Simulation summary

r2SCAN+rVV10 run on β-Si3N4(0001) with 6.0 F and 6.0 NH per nm², etch step (*N)2SiF2 + CHF3(g) → (*N)SiF3 + *N(CHF2) (CHF3 breaking the Si-N back bond; once the site has reacted with 1 HF; the site also has a dative bond to *NH2), 1.50 nm² cell (remark: one edge is a state of the slab's back) finished: highest occupied level of the slab (before the step, relative to vacuum) = -6.47 eV, lowest unoccupied level of the slab (before the step, relative to vacuum) = -1.86 eV
r2SCAN+rVV10 run on α-cristobalite SiO2(101) slab with 4.9 single Si–OH groups per square nanometer of surface, reaction Zn-O-H* + Zr(NMe2)4 → Zn-O-Zr(NMe2)3* + HNMe2 (next cycle's ligand exchange; following O-H* + ZnMe2 → O-ZnMe* + CH4 and then O-ZnMe* + H2O → O-Zn(OH)* + CH4; the grafted Zn is bonded to one O and one OH of the surface), lateral cell size 1.63 nm² finished: highest occupied level of the slab (after the step, with any gaseous product gone, relative to vacuum) = -5.13 eV, lowest unoccupied level of the slab (after the step, with any gaseous product gone, relative to vacuum) = -0.98 eV, change in the cell's outward dipole (after the step, with any gaseous product gone, from the surface before the step) = 0.86 e Å
r2SCAN+rVV10 run on H-Ge(110) surface with each top Ge atom singly terminated, etch step (*Ge)(*GeH)2Ge(OCH3) + HCl(g) → (*Ge)(*GeH)GeCl(OCH3) + *GeH2 (HCl breaking the Ge-Ge chain bond), 1.36 nm² slab model (remark: its k-points omit Γ, so the gap may be too wide) finished: highest occupied level of the slab (before the step, relative to vacuum) = -4.85 eV, lowest unoccupied level of the slab (before the step, relative to vacuum) = -2.71 eV
r2SCAN+rVV10 run on bare α-Al2O3(1-102), etch step CF3I(g) → CF3 (on 1 Al and 1 O) + I (on 2 Al) (CF3I breaking its C-I bond), 1.22 nm² cell finished: highest occupied level of the slab (before the step, relative to vacuum) = -6.57 eV, lowest unoccupied level of the slab (before the step, relative to vacuum) = -1.81 eV, change in the cell's outward dipole (at the transition state, from the surface before the step) = -0.14 e Å